Calculated properties

When PtAl$_4$Si (10$\bar{1}$0) (space group R$\bar{3}$m, no. 166) (6.1 Å film) is calculated with optB88-vdW, the density of states within about 0.2 eV of the Fermi energy is 0.338 states/eV per atom.
We ran vdW-DF on a neutral Mg-on-Pd antisite ($\mathrm{Mg_{Pd}}$) in MgPdCuO$_4$ (space group Imma, no. 74) (28-atom cell, from the pure elements) (remark: doubtful: it includes the strain energy of another functional's geometry) and found that its formation enthalpy is -4.96 eV.